SrBi2O4 (100)/AgInS2 (101) heterostructure / r²SCAN+rVV10 with HSE06 band edges / VBO (SrBi2O4 − AgInS2) -1.58 eV / CBO (SrBi2O4 − AgInS2) 0.502 eV
BeO (11-20)/BP (100) heterostructure, lattice match 2 / r²SCAN+rVV10 with HSE06 band edges / VBO (BeO − BP) -4.42 eV / CBO (BeO − BP) 3.22 eV
cubic CdS (100)/MgO (100) heterostructure / r²SCAN+rVV10 with HSE06 band edges / VBO (CdS − MgO) 0.746 eV / CBO (CdS − MgO) -3.84 eV
ScPdSb (100)/MgO (100) heterostructure / r²SCAN+rVV10 with HSE06 band edges / VBO (ScPdSb − MgO) 3.43 eV / CBO (ScPdSb − MgO) -2.87 eV
I4/mmm Ca2ZnN2(001) on P2/c MgWO4(110) / r²SCAN+rVV10 with HSE06 band edges / VBO (Ca2ZnN2 − MgWO4) 4.15 eV / CBO (Ca2ZnN2 − MgWO4) 0.938 eV
NaH (100)/Y2GeO5 (10-1) heterostructure / r²SCAN+rVV10 with HSE06 band edges / VBO (NaH − Y2GeO5) 1.96 eV / CBO (NaH − Y2GeO5) 0.992 eV
Gd2O3 (110)/Si (110) heterostructure / r²SCAN+rVV10 with HSE06 band edges (remark: 4f levels left out) / VBO (Gd2O3 − Si) -3.58 eV / CBO (Gd2O3 − Si) 0.691 eV; vs observed: the interface of Si with Gd2O3: valence band offset 2.2 eV (Si's edge is the higher, film, XPS), conduction band offset 3.1 eV (in size, film, XPS)
TiO2 (101) [I4_1/amd]/MgTi2O5 (001) heterostructure / r²SCAN+rVV10 with HSE06 band edges / VBO (TiO2 − MgTi2O5) 0.109 eV / CBO (TiO2 − MgTi2O5) -0.748 eV
LaOBr (001)/KYS2 (0001) heterostructure, lattice match 2 / r²SCAN+rVV10 with HSE06 band edges / VBO (LaOBr − KYS2) -4.29 eV / CBO (LaOBr − KYS2) -2.52 eV
PbClF (001)/Ca4Sb2O (001) heterostructure / r²SCAN+rVV10 with HSE06 band edges / VBO (PbClF − Ca4Sb2O) -3.53 eV / CBO (PbClF − Ca4Sb2O) -0.612 eV
SrS2 (100)/Si (100) heterostructure, lattice match 2 / r²SCAN+rVV10 with HSE06 band edges / VBO (SrS2 − Si) -0.254 eV / CBO (SrS2 − Si) 1.01 eV
Cu2CdSnS4 (001)/YN (100) heterostructure / r²SCAN+rVV10 with HSE06 band edges / VBO (Cu2CdSnS4 − YN) -0.408 eV / CBO (Cu2CdSnS4 − YN) -0.403 eV
AlInAs2 (100) [zincblende (110)]/SrF2 (110) heterostructure / r²SCAN+rVV10 with HSE06 band edges / VBO (AlInAs2 − SrF2) 6.21 eV / CBO (AlInAs2 − SrF2) -1.46 eV
I4/mmm CaO2(001) on I4/mcm RbN3(001) / r²SCAN+rVV10 with HSE06 band edges / VBO (CaO2 − RbN3) 0.695 eV / CBO (CaO2 − RbN3) 0.246 eV
Fm-3m PbTe(110) on I-42d ZnSnP2(110) / r²SCAN+rVV10 with HSE06 band edges / VBO (PbTe − ZnSnP2) 0.0398 eV / CBO (PbTe − ZnSnP2) -1.29 eV
P4/nmm LaOF(001) on Pm-3m SrTiO3(110), fit 4 / r²SCAN+rVV10 with HSE06 band edges / VBO (LaOF − SrTiO3) -0.265 eV / CBO (LaOF − SrTiO3) 2.79 eV
InNbO4 (110)/SiC (110) [F-43m] heterostructure / r²SCAN+rVV10 with HSE06 band edges / VBO (InNbO4 − SiC) -2.28 eV / CBO (InNbO4 − SiC) 0.362 eV
R-3m LaCuO2(01-12) on Fm-3m RbF(100) / r²SCAN+rVV10 with HSE06 band edges / VBO (LaCuO2 − RbF) 3.98 eV / CBO (LaCuO2 − RbF) 0.0527 eV
InGaP2 (100) [zincblende (110)]/InGaAs2 (100) [zincblende (110)] heterostructure / r²SCAN+rVV10 with HSE06 band edges / VBO (InGaP2 − InGaAs2) -0.546 eV / CBO (InGaP2 − InGaAs2) 0.675 eV
F-43m SiC(110) on P3221 SiO2(10-10) / r²SCAN+rVV10 with HSE06 band edges / VBO (SiC − SiO2) 2.47 eV / CBO (SiC − SiO2) -3.17 eV; vs observed: the interface of SiO2 with SiC (3C): conduction band offset 3.6 eV (SiO2's edge is the higher); the interface of SiO2 with SiC (6H): valence band offset 2.9 eV (SiC's edge is the higher)
La2O2S (0001)/WS2 (0001) heterostructure / r²SCAN+rVV10 with HSE06 band edges / VBO (La2O2S − WS2) -0.235 eV / CBO (La2O2S − WS2) 2.34 eV
SrF2 (111)/ThOTe (001) heterostructure / r²SCAN+rVV10 with HSE06 band edges / VBO (SrF2 − ThOTe) -4.07 eV / CBO (SrF2 − ThOTe) 4.46 eV
YScO3 (100)/CuGaSe2 (110) heterostructure / r²SCAN+rVV10 with HSE06 band edges / VBO (YScO3 − CuGaSe2) -2.76 eV / CBO (YScO3 − CuGaSe2) 2.18 eV
Mg3NF3 (100)/SrS (100) heterostructure / r²SCAN+rVV10 with HSE06 band edges / VBO (Mg3NF3 − SrS) -0.773 eV / CBO (Mg3NF3 − SrS) 1.29 eV